Computed values

We ran RPBE+D4 on Cu on Al sites at the coincidence-matched interface of bilayer graphene with NiAl(110) (one solute atom per 1.04 nm², matched at 9:20 surface cells, rotated by 30°, graphene strained by 0.8% and -1.2%) (remark: not checked against measurements; an idealized interface, with no sites tried inside the graphene) and found that its segregation energy at the most stable site, relative to a substitutional site in bulk NiAl (negative = favorable segregation) is 0.18 eV.
We ran r2SCAN on substitutional W at the Al site of the Σ5 (210)[001] symmetric tilt grain boundary in CsCl-type NiAl (solute swapped for an Al atom 3.5 Å from the plane of the boundary, one per 0.73 nm² of boundary area) (remark: not checked against measurements) and found that its impurity segregation energy with respect to a substitutional lattice site in bulk NiAl (negative if bound) is 0.00 eV.
When substitutional Ta on the Al site at the NiAl(110)/Ru(0001) coincidence interface (replacing the most compressed Al, coverage one solute atom per 0.93 nm², 8:15 matching of surface cells, rotation 30°, Ru strain -0.2% and -2.2%) is calculated with r2SCAN (remark: not checked against measurements; an idealized interface, with no sites tried inside the Ru), the impurity segregation energy with respect to a substitutional lattice site in bulk NiAl (negative if bound) is -0.05 eV.
We ran RPBE on W replacing Al at the coincidence-site interface joining the (110) face of NiAl to the (110) face of body-centred cubic Ta (A = 0.70 nm² per solute, coincidence lattice of 2:3 surface meshes, azimuthal rotation 0°, Ta strained by 0.1% and 0.1%) (remark: not checked against measurements; an idealized interface, with no sites tried inside the Ta) and found that its segregation energy at the most stable site, relative to a substitutional site in bulk NiAl (negative = favorable segregation) is -0.47 eV.